Computed values

LiDyW2O8 in P2/c was studied in HSE06 (remark: 4f levels left out), where its theoretical E_gap equals 5.1 eV.

Within the study of a defect (r2SCAN+rVV10, against HSE06's band edges), Co in an interstitial position in ordered CdTe0.875Se0.125 in #216 is found to have a defect formation enthalpy at mid-gap E_F under the growth conditions most favourable to the defect of 1.69 eV and an interstitial formation energy at mid-gap (elemental reference) of 1.69 eV.